## LaSiZn [P63/mmc]
DFT-PBEsol results
mean atomic volume: 21.7 Å3/atom

## C6MoNbW4 [P-6m2]
AM05 results
calculated electronic band gap: 0.00 eV